PBEsol gives Ag on the Zn site (Ag_Zn) in ordered Cd0.5Zn0.5Te (P3m1, trigonal) (substituted fraction x = 1/9) a ΔE_sub of 1.06 eV.
r²SCAN predicts that Al on the Si site (Al_Si) (site 2 of 2) in ordered Sn1.5Si1.5N4 (C2, monoclinic) (substituted fraction x = 1/6) has a ΔE_sub of 0.28 eV.
AM05 gives Sn substituting for In in Sr2MgIn2 (P4/mbm) (1 in 12) (remark: doubtful: it includes the strain energy of another functional's geometry) a ΔE_sub of -0.57 eV.
HSE06 predicts that Pb substituting for Ga in alpha-AgGaO2 (R-3m) (1 in 13) (remark: doubtful: it includes the strain energy of another functional's geometry) has a ΔE_sub of 4.52 eV.
LDA predicts that Ga on the Co site (Ga_Co) (12-fold site) in Co2Al5 (P6_3/mmc, hexagonal) (substituted fraction x = 1/8) (remark: doubtful: it includes the strain energy of another functional's geometry) has a ΔE_sub of 2.62 eV.
LDA gives S on the O site (S_O) (4-fold site) in BaSiP2O8 (C2/m, monoclinic) (substituted fraction x = 1/24) (remark: doubtful: it includes the strain energy of another functional's geometry) a ΔE_sub of 3.72 eV.
PET-OMat-S (machine-learned potential) gives P on the C site (P_C) (next to 6 Nb) in Nb3WAl2C2 (P3m1, trigonal) (substituted fraction x = 1/8) a ΔE_sub of 1.41 eV.
BEEF-vdW predicts that As substituting for Pb (5-fold site) in Cs3NaPb4 (P21/m) (1 in 16) (remark: doubtful: it includes the strain energy of another functional's geometry) has a ΔE_sub of 0.10 eV.
PBEsol gives Pd on the Ni site (Pd_Ni) in ZrNi4In (F-43m, cubic) (substituted fraction x = 1/16) a ΔE_sub of -0.07 eV.
HSE06 gives Al on the In site (Al_In) in delafossite copper indium oxide (R-3m, rhombohedral) (substituted fraction x = 1/7) (remark: doubtful: it includes the strain energy of another functional's geometry) a ΔE_sub of -3.30 eV.
LDA gives Cd on the In site (Cd_In) (site 4 of 5) in In5AlAs3Sb3 (Pm, monoclinic) (substituted fraction x = 1/10) (remark: doubtful: it includes the strain energy of another functional's geometry) a ΔE_sub of 0.61 eV.
PBEsol+D3(BJ) gives Bi substituting for Hg in Hg3AsS4Br (P63mc) (1 in 12) (remark: doubtful: it includes the strain energy of another functional's geometry) a ΔE_sub of 0.91 eV.
LAK predicts that Te substituting for Mg in ilmenite-type MgGeO3 (R-3) (1 in 8) (remark: doubtful: it includes the strain energy of another functional's geometry) has a ΔE_sub of 9.91 eV.
optB86b-vdW predicts that Ge substituting for Ga in Ti6Ga2P (P-62m) (1 in 6) (remark: doubtful: it includes the strain energy of another functional's geometry) has a ΔE_sub of -0.86 eV.
HSE06 gives W substituting for Ge in HfGeO4 (I41/a) (1 in 4) a ΔE_sub of 1.06 eV.
PET-OMat-S (machine-learned potential) gives Ag on the Cu site (Ag_Cu) (site 2 of 4) in Y3Cu8Ga (Cm, monoclinic) (substituted fraction x = 1/24) a ΔE_sub of 0.18 eV.
LDA gives Cl substituting for O in AgNCO (P21/m) (1 in 8) (remark: doubtful: it includes the strain energy of another functional's geometry) a ΔE_sub of 0.59 eV.
PBEsol predicts that Ti on the Si site (Ti_Si) (4-fold site) in Pt2Si3 (P6_3/mmc, hexagonal) (substituted fraction x = 1/18) has a ΔE_sub of -0.42 eV.
HSE06 predicts that Sb substituting for Bi in Zr2BiAs (P63/mmc) (1 in 8) has a ΔE_sub of -0.65 eV.
r²SCAN predicts that S substituting for O in CaNi3O4 (Pm-3n) (1 in 16) has a ΔE_sub of 3.00 eV.
r²SCAN+D3(BJ) predicts that Bi on the Ga site (Bi_Ga) (site 1 of 2) in 3R-gallium monoselenide (substituted fraction x = 1/14) has a ΔE_sub of 2.20 eV.
HSE06 gives Zr substituting for Ti (next to 12 Co and 4 Ti) in Ti3NbCo8 (Cm) (1 in 9) (remark: doubtful: it includes the strain energy of another functional's geometry) a ΔE_sub of -0.06 eV.
r²SCAN+D3(BJ) predicts that H on the O site (H_O) (next to 2 Sc and 1 Ta) in wolframite-type scandium orthotantalate (P2/c, monoclinic) (substituted fraction x = 1/16) (remark: doubtful: it includes the strain energy of another functional's geometry) has a ΔE_sub of 6.03 eV.
r²SCAN+rVV10 gives Cd substituting for Mg (next to 12 Cu and 4 Mg) in SrMg3Cu8 (P3m1) (1 in 9) a ΔE_sub of 0.25 eV.